substrate-free ZrO<sub>2</sub> film 4 cation layers thick, cut parallel to the (110) plane of the tetragonal P42/nmc crystal, planes indexed in a 3.6 Å × 3.6 Å × 5.2 Å cell, no surface passivation, after symmetry-constrained in-plane cell relaxation, using pre-relaxation areas; one-shot HSE06 on r2SCAN+rVV10 orbitals and geometries (remark: not checked against measurements; keeps its phase only while its symmetry is held; the k-mesh can miss a band edge); ionisation energy (mean of both faces): 8.32 eV; electron affinity (mean of both faces): 3.63 eV; calculated band gap (counting any surface states): 4.69 eV
freestanding HfO<sub>2</sub> membrane with (001) faces and 4 cation layers, derived from the polar oIII polymorph (Pca2_1), P along c, adsorption of 1 OH⁻ on the P+ surface and 1 H⁺ on the P− surface per 26 Å²; r2SCAN+rVV10 (remark: the same calculation in HSE06 missed its lab check; sensitive to the arrangement of H; the k-mesh can miss a band edge); ionisation energy (from the bulk band edge, polarization's positive face): 7.01 eV; ionisation energy (from the bulk band edge, polarization's negative face): 7.03 eV
substrate-free Hf<sub>0.5</sub>Zr<sub>0.5</sub>O<sub>2</sub> film 6 cation layers thick, cut parallel to the (001) plane of the tetragonal P42/nmc crystal, bare slab with cations ordered in alternating Hf and Zr planes, Miller indices for a 3.6 × 3.6 × 5.2 Å cell; one-shot HSE06 on r2SCAN+rVV10 orbitals and geometries (remark: not checked against measurements; the k-mesh can miss a band edge); ionisation energy (mean of both faces): 8.39 eV; electron affinity (mean of both faces): 3.07 eV; calculated band gap (counting any surface states): 5.31 eV